Calculated properties

Within DFT (r2SCAN), As3In5N2 [#119] is found to have a ρ_calc of 6.125 g/cm3, an average nearest-neighbor distance of 2.419 Å, a lattice parameter a of 4.058 Å, a c-axis length of 27.23 Å and an average first-shell bond length around the In site of 2.423 Å.
Hg4SeTe3 [I-42m] was studied in DFT (r2SCAN), where its ρ_calc equals 7.731 g/cm3, its average nearest-neighbor distance equals 2.754 Å, its lattice parameter a equals 6.479 Å, its c-axis length equals 12.94 Å and its ⟨d_NN⟩ (Hg site, 4-fold coordination) equals 2.805 Å.